First-principles data

Within r2SCAN meta-GGA, the 90 O atoms in amorphous GaZnO_x (Ga/Zn = 1/1) (pristine, quenched model 1) (remark: not checked against measurements; a learned potential made the glass) is found to have an atom-to-atom spread (1σ) of the initial-state O 1s shift of 0.36 eV, a minimum initial-state O 1s binding energy shift relative to the mean of -1.08 eV and a highest O 1s binding energy shift from the atoms' average in the initial-state approximation of 0.80 eV. Within HISS + one-dimensional multiphonon theory with HSE06 coupling, a vacancy of N in wurtzite GaN (space group P63mc) (net spin 0 μB at charge +3 and 1 μB at charge +2) (remark: one charge is never the lowest (negative U); from an extrapolated curve; other routes probably dominate; such values missed their lab check badly, and real capture can be far faster) is found to have a direct non-radiative multiphonon capture cross-section for electrons at 300 K, defect initially in charge state +3 of 1.9e-24 cm². Within RPBE//r2SCAN+rVV10, the etch step (*O)SiF3 + HF(g) → *OH + SiF4(g) (HF breaking the last Si-O back bond, with a neighbouring group of the surface as the proton's relay; once the site has reacted with 2 HF) on hydroxylated α-cristobalite SiO2(101) surface with a single-silanol density of 4.9 OH/nm² (surface area of 1.63 nm² per cell) (remark: r2SCAN+rVV10 missed its lab check on barriers) is found to have a barrier height measured from the adsorbed state of 2.35 eV, a saddle-point energy relative to the separated reactants of 1.92 eV and a reverse activation energy from the adsorbed products of 2.28 eV. Within RPBE, S-for-Al substitution at the Σ5 (210)[001] symmetric tilt grain boundary in NiAl of CsCl type (0.73 nm² per solute atom) (remark: not checked against measurements) is found to have a solute binding energy at the most stable site relative to a substitutional site in bulk NiAl, negative if bound of -1.56 eV. polar orthorhombic (Pca21) Hf0.5Zr0.5O2 with Mg on 6.25% of the cation sites and compensating vacancies on 3.12% of the O sites ((001) film at 0% biaxial strain, one quasi-random Hf15Zr15Mg2O62 cell, single domain, axis 1 the long one and 3 along the polarization as counted from fluorite) was studied in DFT (PBEsol) (remark: not checked against measurements), where its effective piezoelectric coefficient d33,f of a clamped film along the film normal equals -1.93 pm/V. Within optB88-vdW//r2SCAN+rVV10, butyl(dimethylamino)dimethylsilane adsorbed on amorphous Si3N4 with 4.3 NH2 and 4.3 NH per 100 Å² of surface (A = 2.33 nm² per cell) (remark: not checked against measurements; one patch of a glass that a learned potential made; the slab has a lower form) is found to have a ΔE_ads for the molecularly adsorbed state (negative = stable) of -1.04 eV. an isolated Co adatom on Cu(111) whose top layer contains Si at a fraction of 1/4 was studied in transition-state theory on RPBE with r2SCAN+rVV10's prefactor (remark: not checked against measurements; the added element's arrangement is assumed; the prefactor is assumed, and may be tenfold off), where its atomic exchange rate per path, adatom with surface atom, at 25 °C equals 1.2 s⁻¹, its atomic exchange rate per path, adatom with surface atom, at 100 °C equals 380 s⁻¹, its atomic exchange rate per path, adatom with surface atom, at 250 °C equals 260000 s⁻¹ and its atomic exchange rate per path, adatom with surface atom, at 400 °C equals 9.7e+06 s⁻¹. Within B3LYP-D4/C-PCM with no outer waters, MoO3(C2H5O2)⁻ (aq) (tetrahedral, singlet, ligand bound by 1 alcohol O, protonated at alcohol O; ligand, in any protonation state: ethylene glycol) is found to have a bond length from Mo to the ligand's alcohol O of 1.886 Å, a shortest bond length from Mo to oxo of 1.739 Å and a longest bond length from Mo to oxo of 1.746 Å. The reaction Hf(NO3)4 → HfN4O12* (with its ring open) at a full inhibitor layer of acetic acid (bound by AcOH → C2H3O2* + ½ H2; 7.4 per nm²), less one molecule per cell, on clean W(110) (surface cell area 1.48 nm², p = 10 Pa) was studied in transition-state theory on optB88-vdW//r2SCAN+rVV10 (remark: not checked against measurements; a higher saddle may lie on the way; an unconfirmed saddle; the adsorbed precursor is ionized, so this holds only at about one per cell; the inhibitors move aside, over an unknown barrier; with estimated vibrations), where its base-10 logarithm of the per-site net rate in s⁻¹ at 150 °C, assuming no competing reactions equals 4.1, its base-10 logarithm of the per-site net rate in s⁻¹ at 250 °C, assuming no competing reactions equals 4.0 and its base-10 logarithm of the per-site net rate in s⁻¹ at 350 °C, assuming no competing reactions equals 4.0. intermetallic Lu2Zn17 (space group R-3m) (crystal structure from r2SCAN) was studied in PBEsol + Boltzmann transport with a constant mean free path (remark: not checked against measurements), where its orbital contribution to the transverse MR ratio (3-axis avg., B·λ = 100 T·nm) equals 4.8 %, its orbital contribution to the transverse MR ratio (3-axis avg., B·λ = 1000 T·nm) equals 98 %, its longitudinal orbital magnetoresistance Δρ/ρ at Bℓ = 100 T nm, averaged over three axes equals 2.6 % and its longitudinal orbital magnetoresistance Δρ/ρ at Bℓ = 1000 T nm, averaged over three axes equals 34 %. an m-HfO2 (011) slab in vacuum (P21/c, 8 cation layers) (1 O removed per 37 Å² of each surface, with 2 F added in place of each) was studied in r2SCAN+rVV10 (remark: not checked against measurements), where its layer-resolved ECoN averaged over both slab faces, cation layer 1 from the surface equals 5.75, its layer-resolved ECoN averaged over both slab faces, cation layer 2 from the surface equals 6.7, its layer-resolved ECoN averaged over both slab faces, cation layer 3 from the surface equals 6.8 and its layer-resolved ECoN averaged over both slab faces, cation layer 4 from the surface equals 6.7. gaseous FeMe (name: methyliron) was studied in binary-encounter-Bethe (BEB) theory on Hartree-Fock orbitals with an ωB97M-V threshold (remark: not checked against measurements; Hartree-Fock's electronic state may differ from DFT's), where its electron-impact TICS at 50 eV equals 6.74 Å², its electron-impact TICS at 70 eV equals 6.88 Å², its electron-impact TICS at 100 eV equals 6.60 Å², its electron-impact TICS at 200 eV equals 5.30 Å², its electron-impact TICS at 500 eV equals 3.25 Å² and its electron-impact TICS at 1000 eV equals 2.03 Å².